Computed values

HSE run on α-quartz GeO₂, Ti-for-Ge substitution, charge +1, spin 1/2, about C1 symmetry, nucleus: Ge with 4 O at 1.73 to 1.75 Å, 3.64 Å from the atom with the most spin (remark: a lower, rearranged state exists; the isotropic part lacks core polarization) finished: isotropic ⁷³Ge hyperfine coupling a = 1.06 MHz, axial ⁷³Ge hyperfine coupling b (A∥ = a + 2b) = -0.06 MHz